1. orthorhombic BeGeCTe (I2$_1$2$_1$2$_1$), +3% (010) biaxial strain, out-of-plane dimension fixed: PBEsol mean distance to the nearest neighbour 2.116 Å, shortest distance from Te to its first shell of neighbours 2.612 Å, longest distance from Te to its first shell of neighbours 2.651 Å
2. tetragonal Fe$_2$Co$_3$Pt$_3$ (P$\bar{4}$m2): SevenNet-0 (machine-learned potential) bulk modulus 188 GPa